Computed values

gaseous TaEtCl3 (name: trichloro(ethyl)tantalum) was studied in ωB97M-V without VV10//ωB97X-D3(BJ) (remark: not checked against measurements), where its orientationally averaged static electronic polarizability equals 16.5 Å3.

gaseous BMe(NMe2) (name: (dimethylamido)(methyl)boron) was studied in ωB97M-V without VV10//ωB97X-D3(BJ) (remark: not checked against measurements), where its orientationally averaged static electronic polarizability equals 10.2 Å3.